- amorphous SiO2 with 4.1 OH/nm², reaction O-H* + PCl3 → O-PCl2* + HCl, A = 1.45 nm², P = 10 Pa: transition-state theory on optB88-vdW//r²SCAN+rVV10 (remark: r2SCAN+rVV10 missed its lab check on sticking probabilities; one patch of a glass that a learned potential made; the slab has a lower form) log10 of the net rate per site in s⁻¹, ignoring competing reactions (150 °C) -7.6, log10 of the net rate per site in s⁻¹, ignoring competing reactions (250 °C) -6.1, log10 of the net rate per site in s⁻¹, ignoring competing reactions (350 °C) -5.0, log10 of the net rate per site in s⁻¹, ignoring competing reactions (450 °C) -4.2